## Al2Ga4P3Sb3 in P3m1, #156
HSE06 hybrid DFT results
theoretical largest gap near EF: 0.223 eV
theoretical E_gap (HOMO-LUMO): 0.223 eV